| Formula | Space group | Case | Theory | Calculated band gap in the photodiode [eV] |
|---|---|---|---|---|
| Ba2PN3 | Cmce | wavelength: 248, thickness: 2000, diameter: 50, bias: 3, gap: HSE06, bands: semilocal | HSE06, with r2SCAN's spin-orbit correction | 2.50 |